First-principles data

Q: What does r2SCAN give for V₃MoO₆ in R3, no. 146 (remark: doubtful)?
A: The magnetic moment per atom is 0.3 μ_B/atom.

Task: estimate the MACE-MPA-0 (machine-learned potential) result for ordered Sc₀.₂₅In₀.₂₅Al₀.₅N in I-4, no. 82 (+2% biaxial strain in (001), no Poisson relaxation).
Answer: strain-induced change in total energy 9.914 meV/atom and ⟨σ∥⟩ (tension positive) 5.919 GPa